{"compound": "SnO2 (amorphous)", "system": "reaction Sn-O + H2O → Sn-OH + H-O of one molecule with one Sn-O bond, local geometry of one site selected for a low transition state: Sn–O 1.93 Å, Sn–O–Sn 128°, 5 O nearest neighbours at the attacked Sn, 2 Sn at the leaving O", "method": "PBE0-D3(BJ) on r2SCAN+rVV10 geometries", "remark": "a learned potential made the glass; the attacked bond doesn't fully break", "calculated E_LUMO − E_HOMO at Γ for the TS cell [eV]": 3.11, "calculated Γ–Γ gap of the periodic cell in the product configuration [eV]": 2.97}